We ran r2SCAN on ordered BaIn0.5Al0.5 (Imm2) and found that its C44 is 18.8 GPa, its C55 is 20.0 GPa and its C66 is 11.8 GPa.